Computed values

DFT (r2SCAN) gives Al3Zr (I4/mmm) (D023 structure) a bulk DOS at the Fermi level of 0.238 states/(eV atom).